DFT results

[HSE06 on r2SCAN geometries] amorphous In2O3, O atom (bonded to 4 In; 3.35 Å from the defect) at an O vacancy (charge 0; the missing O was bonded to 4 In; nearest metals In at 1.7 Å, In at 2.0 Å, In at 2.3 Å, In at 2.7 Å and In at 3.4 Å) (remark: such values missed their lab check; a learned potential made the glass): quadrupole coupling C_Q of ¹⁷O = -0.83 MHz
[HSE06 on r2SCAN geometries] amorphous In-Ga-O with In:Ga = 2:1, O atom (bonded to 3 In and 1 Ga at 2.00 to 2.24 Å) (the higher in coupling of 2 such), defect-free quenched configuration #3 (remark: such values missed their lab check; a learned potential made the glass): quadrupole coupling C_Q of ¹⁷O = 2.32 MHz
[r²SCAN] amorphous Ga-Zn-O with Ga:Zn = 1:2, O atom (bonded to 2 Ga and 2 Zn at 1.83 to 2.43 Å), defect-free quenched configuration #6 (remark: such values missed their lab check; a learned potential made the glass): quadrupole coupling C_Q of ¹⁷O = 5.08 MHz, field-gradient asymmetry η = 0.31
[r²SCAN] amorphous In-Ga-Zn-O (In:Ga:Zn = 5:1:3), O atom (bonded to 1 In and 2 Ga; 1.82 Å from the defect) at interstitial H (charge -1; as a hydroxyl; nearest metals Zn at 2.6 Å, In at 2.6 Å, Ga at 2.6 Å, Zn at 2.6 Å and Ga at 2.7 Å) (remark: such values missed their lab check; a learned potential made the glass; it may ionize in a larger cell; metals trap two of the electrons, and in HSE06 such forms are almost never as stable as charge +1; includes a lasting rearrangement of the glass): quadrupole coupling C_Q of ¹⁷O = 4.85 MHz, field-gradient asymmetry η = 0.66
[r²SCAN] amorphous Ga-Zn-O with Ga:Zn = 1:1, O atom (bonded to 3 Ga; 3.76 Å from the defect) at an O vacancy (charge +2; the missing O was bonded to 1 Ga and 2 Zn; nearest metals Ga at 2.3 Å, Zn at 2.4 Å, Zn at 2.9 Å, Ga at 2.9 Å and Ga at 3.1 Å) (remark: such values missed their lab check; a learned potential made the glass): quadrupole coupling C_Q of ¹⁷O = 6.36 MHz, field-gradient asymmetry η = 0.35
[HSE06 on r2SCAN geometries] amorphous In-Ga-O with In:Ga = 1:5, O atom (bonded to 3 Ga; 3.32 Å from the defect) at an O vacancy (charge 0; the missing O was bonded to 2 In and 2 Ga; nearest metals Ga at 1.0 Å, Ga at 2.2 Å, In at 2.2 Å, In at 2.8 Å and Ga at 3.2 Å) (remark: such values missed their lab check; a learned potential made the glass): quadrupole coupling C_Q of ¹⁷O = 6.17 MHz
[HSE06 on r2SCAN geometries] amorphous In-Ga-Zn oxide (In:Ga:Zn = 3:2:1), O atom (neighbours In at 2.06 Å (which has 5 O), In at 2.09 Å (5 O), In at 2.10 Å (6 O); 2.58 Å from the defect) at an O vacancy holding one H (charge -1; as H on metal; the missing O was bonded to 3 In; nearest metals In at 1.9 Å, In at 2.0 Å, In at 2.4 Å, In at 3.0 Å and Ga at 3.5 Å) (remark: such values missed their lab check; a learned potential made the glass; metals trap two of the electrons, and in HSE06 such forms are almost never as stable as charge +1; the sign means little, as η is near 1): quadrupole coupling C_Q of ¹⁷O = -3.81 MHz, field-gradient asymmetry η = 0.91
[HSE06 on r2SCAN geometries] amorphous In-Zn-O with In:Zn = 1:5, O atom (bonded to 3 Zn; to 4 Zn without the defect; 1.54 Å from the defect) at interstitial H (charge +1; as a hydroxyl; nearest metals Zn at 2.2 Å, Zn at 2.4 Å, Zn at 2.5 Å, Zn at 2.6 Å and Zn at 3.0 Å) (remark: such values missed their lab check; a learned potential made the glass; includes a lasting rearrangement of the glass; the sign means little, as η is near 1): quadrupole coupling C_Q of ¹⁷O = 2.43 MHz
[HSE06 on r2SCAN geometries] amorphous Ga-Zn-O with Ga:Zn = 1:5, O atom (bonded to 1 Ga and 3 Zn; 3.35 Å from the defect) at interstitial H (charge -1; as a hydroxyl; nearest metals Zn at 2.4 Å, Zn at 2.6 Å, Zn at 2.7 Å, Zn at 2.7 Å and Zn at 2.7 Å) (remark: such values missed their lab check; a learned potential made the glass; metals trap two of the electrons, and in HSE06 such forms are almost never as stable as charge +1; includes a lasting rearrangement of the glass; the sign means little, as η is near 1): quadrupole coupling C_Q of ¹⁷O = -1.95 MHz
[HSE06 on r2SCAN geometries] amorphous In-Ga-Zn-O (In:Ga:Zn = 10:1:1), O atom (bonded to 2 In and 1 Zn at 1.91 to 2.11 Å), defect-free quenched configuration #5 (remark: such values missed their lab check; a learned potential made the glass): quadrupole coupling C_Q of ¹⁷O = 4.46 MHz
[HSE06 on r2SCAN geometries] amorphous In-Zn-O with In:Zn = 5:1, O atom (bonded to 3 In and 1 Zn; 2.96 Å from the defect) at an O vacancy (charge +2; the missing O was bonded to 3 In and 1 Zn; nearest metals Zn at 1.3 Å, In at 2.3 Å, In at 2.4 Å, In at 2.9 Å and Zn at 3.2 Å) (remark: such values missed their lab check; a learned potential made the glass; includes a lasting rearrangement of the glass): quadrupole coupling C_Q of ¹⁷O = 4.89 MHz
[HSE06 on r2SCAN geometries] amorphous In-Ga-Zn oxide (In:Ga:Zn = 1:2:1), O atom (bonded to 2 Ga and 1 Zn; 3.98 Å from the defect) at interstitial H (charge +1; as a hydroxyl; nearest metals Ga at 2.4 Å, Zn at 2.6 Å, Ga at 2.7 Å, Ga at 3.3 Å and In at 3.4 Å) (remark: such values missed their lab check; a learned potential made the glass): quadrupole coupling C_Q of ¹⁷O = 5.45 MHz
[HSE06 on r2SCAN geometries] amorphous In-Ga-Zn-O (In:Ga:Zn = 3:1:1), O atom (bonded to 2 In, 1 Ga and 1 Zn at 1.94 to 2.21 Å), defect-free quenched configuration #5 (remark: such values missed their lab check; a learned potential made the glass; the sign means little, as η is near 1): quadrupole coupling C_Q of ¹⁷O = -1.71 MHz
[LAK on r2SCAN geometries] amorphous In-Ga-Zn-O (In:Ga:Zn = 2:3:1), O atom (neighbours Ga at 1.80 Å (which has 4 O), Ga at 1.95 Å (5 O), In at 2.14 Å (5 O); 2.65 Å from the defect) at interstitial H (charge -1; as H on metal; nearest metals In at 1.9 Å, In at 1.9 Å, In at 2.8 Å, Ga at 3.0 Å and Ga at 3.1 Å) (remark: such values missed their lab check; a learned potential made the glass; usually not the lowest form at this charge; includes a lasting rearrangement of the glass): quadrupole coupling C_Q of ¹⁷O = 3.61 MHz, field-gradient asymmetry η = 0.68
[r²SCAN] amorphous In-Ga-O with In:Ga = 1:1, O atom (bonded to 2 In and 1 Ga at 1.84 to 2.06 Å), defect-free quenched configuration #5 (remark: such values missed their lab check; a learned potential made the glass): quadrupole coupling C_Q of ¹⁷O = 5.10 MHz, field-gradient asymmetry η = 0.24
[LAK on r2SCAN geometries] amorphous Ga2O3, O atom (bonded to 3 Ga; 2.55 Å from the defect) at an O vacancy holding one H (charge -1; as H on metal; the missing O was bonded to 3 Ga; nearest metals Ga at 1.6 Å, Ga at 1.9 Å, Ga at 2.1 Å, Ga at 3.2 Å and Ga at 3.4 Å) (remark: such values missed their lab check; a learned potential made the glass; metals trap two of the electrons): quadrupole coupling C_Q of ¹⁷O = 5.74 MHz
[HSE06 on r2SCAN geometries] amorphous In-Ga-O with In:Ga = 3:1, O atom (bonded to 3 In; 3.36 Å from the defect) at an O vacancy with one H 2.3 Å away (charge -1; as H on metal; the missing O was bonded to 4 In; the metals nearest to the vacant site are Ga at 1.6 Å, In at 2.2 Å, In at 2.3 Å, In at 2.6 Å and In at 3.7 Å) (remark: such values missed their lab check; a learned potential made the glass; it may ionize in a larger cell; metals trap two of the electrons, and in HSE06 such forms are almost never as stable as charge +1): quadrupole coupling C_Q of ¹⁷O = 4.14 MHz
[r²SCAN] amorphous In-Zn-O with In:Zn = 1:2, O atom (bonded to 1 In and 3 Zn at 1.91 to 2.15 Å), defect-free quenched configuration #7 (remark: such values missed their lab check; a learned potential made the glass; the sign means little, as η is near 1): quadrupole coupling C_Q of ¹⁷O = 1.45 MHz, field-gradient asymmetry η = 0.96
[r²SCAN] amorphous In-Ga-O with In:Ga = 1:2, O atom (bonded to 2 In and 1 Ga; 3.52 Å from the defect) at an O vacancy with one H 4.3 Å away (charge +1; as H on metal; the missing O was bonded to 1 In and 2 Ga; the metals nearest to the vacant site are Ga at 1.9 Å, In at 2.0 Å, Ga at 2.3 Å, In at 2.9 Å and Ga at 3.5 Å) (remark: such values missed their lab check; a learned potential made the glass): quadrupole coupling C_Q of ¹⁷O = 6.26 MHz, field-gradient asymmetry η = 0.52
[r²SCAN] amorphous In-Zn-O with In:Zn = 2:1, O atom (bonded to 3 In; to 4 In without the defect; 2.73 Å from the defect) at an O vacancy (charge +2; the missing O was bonded to 3 In and 1 Zn; nearest metals Zn at 2.1 Å, In at 2.4 Å, In at 2.5 Å, In at 3.0 Å and Zn at 3.7 Å) (remark: such values missed their lab check; a learned potential made the glass; includes a lasting rearrangement of the glass): quadrupole coupling C_Q of ¹⁷O = 4.46 MHz, field-gradient asymmetry η = 0.33
[LAK on r2SCAN geometries] amorphous InGaZnO4 with a low mass density of 5.24 g cm⁻³, O atom (bonded to 1 In and 2 Ga; 3.00 Å from the defect) at an O vacancy with one H 2.1 Å away (charge -1; as H on metal; the missing O was bonded to 2 Ga and 1 Zn; the metals nearest to the vacant site are Ga at 1.4 Å, Ga at 1.4 Å, Zn at 1.9 Å, Ga at 3.8 Å and In at 3.8 Å) (remark: such values missed their lab check; a learned potential made the glass; metals trap two of the electrons, and in HSE06 such forms are almost never as stable as charge +1): quadrupole coupling C_Q of ¹⁷O = 3.90 MHz
[HSE06 on r2SCAN geometries] amorphous In-Ga-Zn-O (In:Ga:Zn = 1:1:4), O atom (bonded to 1 In and 2 Zn; 3.07 Å from the defect) at an O vacancy (charge +2; the missing O was bonded to 1 In, 1 Ga and 2 Zn; nearest metals Zn at 2.6 Å, In at 2.6 Å, Ga at 2.7 Å, Zn at 2.8 Å and Ga at 3.2 Å) (remark: such values missed their lab check; a learned potential made the glass): quadrupole coupling C_Q of ¹⁷O = 5.79 MHz
[LAK on r2SCAN geometries] amorphous In-Zn-O with In:Zn = 1:1, O atom (bonded to 1 In and 3 Zn; 2.93 Å from the defect) at an O vacancy holding one H (charge +1; as H on metal; the missing O was bonded to 1 In and 3 Zn; nearest metals Zn at 2.0 Å, In at 2.2 Å, Zn at 2.3 Å, In at 3.0 Å and Zn at 3.1 Å) (remark: such values missed their lab check; a learned potential made the glass; includes a lasting rearrangement of the glass): quadrupole coupling C_Q of ¹⁷O = -1.31 MHz
[HSE06 on r2SCAN geometries] amorphous Ga-Zn oxide (Ga:Zn = 5:1), O atom (bonded to 2 Ga and 1 Zn; 2.86 Å from the defect) at an O vacancy with one H 2.1 Å away (charge -1; as H on metal; the missing O was bonded to 3 Ga; the metals nearest to the vacant site are Ga at 1.5 Å, Ga at 1.6 Å, Ga at 2.1 Å, Ga at 3.2 Å and Zn at 3.3 Å) (remark: such values missed their lab check; a learned potential made the glass; metals trap two of the electrons): quadrupole coupling C_Q of ¹⁷O = 6.22 MHz